Calculations on an In$_2$Sb$_4$SnZn(102) slab (space group I$\bar{4}$2m) with RPBE (remark: relaxed again to a volume 9% larger than its try's) yield an adsorption energy of H by RPBE of 0.16 eV. Calculations on a BiPd$_2$Te(10$\bar{1}$0) slab (space group P$\bar{6}$m2) with RPBE yield an adsorption energy of H by RPBE of -0.16 eV.